First-principles data

SrMgAu2 (P4/mmm) by HSE06 → formation energy -0.57 eV per atom
1T-PtSe2 (P-3m1), +0.5% uniaxial strain along [11-20] by r2SCAN+D3(BJ) → density of states within about 0.2 eV of the Fermi level 0.150 states/eV per atom, energy relative to the unstrained cell 0.225 meV/atom, uniaxial stress, positive in tension 0.624 GPa, mean Fermi velocity 3.471 10⁵ m/s